Rb2ZnSnTe4 (space group I-42m) / r²SCAN+D3(BJ)-ATM / mean high-frequency relative permittivity 6.621 / orientationally averaged refractive index in the long-wavelength limit 2.573
Ga<sub>4</sub>InP<sub>4</sub>Sb (space group #8) / PET-OMAD-S (machine-learned potential) / VRH shear modulus G 36.44 GPa / Hill Young's modulus E<sub>H</sub> 92.84 GPa / highest phonon frequency at q = 0 for the cell used in the calculation 360.3 cm^-1 / energy relative to the composition-weighted average of In<sub>5</sub>P<sub>4</sub>Sb and Ga<sub>5</sub>P<sub>4</sub>Sb in their Cm forms 6.854 meV per atom / VRH Poisson's ratio 0.274 / estimated Vickers hardness (empirical correlation) 5.502 GPa
Hf3PtSe8 (space group P-3m1), -0.8% biaxial strain in the (0001) plane / HSE06+D3(BJ) / computed energy gap 0.33 eV
CoLaBN (space group #129) / DFT (r2SCAN) / formation energy per atom -0.98 eV atom⁻¹
GaNiMo (space group #189), in the TaNiGa lattice / HSE03 / computed energy gap 0.00 eV
monoclinic Y2Ag2TeSSe2 (space group Cm) / DFT-PBEsol / longitudinal wave speed c<sub>L</sub> in a polycrystal 3.926 km s⁻¹ / polycrystalline transverse sound velocity 2.104 km s⁻¹ / θ<sub>D</sub> from elastic constants 242.5 K
HfO2 (space group C2/m) / HSE06+BSE / E<sub>B</sub> of the lowest-lying direct exciton 1.023 eV / spectral position of the lowest-energy bright exciton 5.545 eV / n(589 nm) with excitonic effects 1.992 [observed: HfO2 (phase not stated): refractive index = 2.08 (at 600 nm, 298 K)]
Ga<sub>2</sub>Si<sub>4</sub>O<sub>11</sub> (space group #2) / r²SCAN+rVV10 / CBM effective mass 0.50 m_e
Ti3Cu4 (space group I4/mmm), +1% uniaxial strain along [001] / DFT (r2SCAN) / minimum optical phonon frequency ω<sub>min</sub> at the Γ point (imaginary modes negative) 116.3 cm^-1
V6Nb (space group R-3) / MACE-MPA-0 (machine-learned potential) / minimum optical phonon frequency ω<sub>min</sub> at the Γ point (imaginary modes negative) 117.7 cm^-1
Nb<sub>3</sub>Ta<sub>4</sub> (space group #191) / PET-OMat-S (machine-learned potential) / formation energy per atom 0.13 eV atom⁻¹
MgSrSi<sub>4</sub> (space group #191) / PET-MAD-S 1.6 (machine-learned potential) / VRH shear modulus G 29.97 GPa / Hill Young's modulus E<sub>H</sub> 74.46 GPa / elastic modulus C<sub>11</sub> 87.09 GPa / elastic modulus C<sub>12</sub> 49.16 GPa / elastic modulus C<sub>13</sub> 15.29 GPa / elastic modulus C<sub>33</sub> 100.9 GPa
KPF6 (space group R-3) / MS-B86bl (remark: doubtful) / formation energy per atom -2.64 eV atom⁻¹ [observed: KPF6 (phase not stated): formation enthalpy = -2337 kJ/mol, or -3.028 eV/atom]
PdIrO<sub>2</sub> (space group #166) / HISS+SOC / computed energy gap 0.00 eV
IrLaSr (space group #156) / hybrid DFT (HSE06) / bulk modulus 25 GPa
ordered Mg<sub>0.25</sub>Cd<sub>0.75</sub>S (space group #12) / DFT (LDA) / cell volume per atom 18.7 Å³/atom